DFT-LDA run on cubic SnTe2 (tin ditelluride) (space group Pa-3), (001) surface plane, film thickness 11.2 Å (remark: doubtful: it includes the strain energy of another functional's geometry) finished: surface energy = 0.24 J/m²
DFT (PBE) run on tetragonal SiGeC2 (space group P4/mmm), (110) surface plane, film thickness 6.4 Å finished: WF = 4.45 eV
DFT (PBE) run on rhombohedral PdAu (space group R-3m), (11-20) surface plane, film thickness 8.6 Å finished: DOS near EF (about ±0.2 eV) = 1.020 states/eV per atom
DFT (PBEsol) run on tetragonal HfZrO4 (HZO) (space group P-4m2), neutral V_Zr center, 24-atom supercell finished: cell spin magnetic moment = 4 μB, maximum atom-resolved spin moment = 0.552 μB
DFT (PBE) run on cubic TaNbCo4 (space group F-43m) finished: lattice parameter along the a axis = 6.721 Å
r²SCAN0 run on orthorhombic GeSi3O8 (space group Cmmm), neutral V_Si center (site 1 of 2), 24-atom supercell finished: theoretical largest spacing between adjacent energy levels near the Fermi level = 3.457 eV, theoretical gap between the highest occupied and lowest unoccupied levels = 1.891 eV, cell spin magnetic moment = 4 μB, maximum atom-resolved spin moment = 0.704 μB
MACE-MPA-0 (machine-learned potential) run on rhombohedral HoScSb2 (space group R-3m) finished: bulk elastic modulus = 64 GPa
PET-OMat-S+D3(BJ) (machine-learned potential) run on alpha-cristobalite germanium oxide, B_Ge center, 1-in-8 replacement finished: substitution energy E_sub = 0.46 eV
DFT (PBE) run on monoclinic GaAl3B2N6 (space group Cm), neutral V_N center (site 6 of 6), 36-atom supercell finished: cell spin magnetic moment = 1 μB, maximum atom-resolved spin moment = 0.086 μB
SCAN run on tetragonal Sc2GaAlN4 (space group P4/mmm), (110) surface plane, film thickness 6.5 Å finished: theoretical energy gap = 0.60 eV
SevenNet-0 (machine-learned potential) run on trigonal CoZnOS (space group P3m1), (11-20) surface plane, film thickness 5.2 Å finished: surface energy = 0.37 J/m²
DFT (PBEsol) run on trirutile-type magnesium tantalate, (001) surface plane, film thickness 9.2 Å finished: VBM depth below vacuum = 7.56 eV
DFT (PBEsol) run on orthorhombic TaCuAl (space group Amm2) finished: DOS near EF (about ±0.4 eV) = 0.569 states/eV per atom
vdW-DF-C09 run on trigonal ZrSSe (space group P3m1), atomically thin sheet, 1-layer (remark: doubtful) finished: VBM depth below vacuum = 5.72 eV
DFT (PBEsol) run on NaZnF3 (space group Pnma), (001) surface, 8.1 Å film finished: electron affinity χ = 3.57 eV
DFT (r2SCAN) run on TiPt2S2Se4, sheet finished: CBM effective mass = 0.89 m_e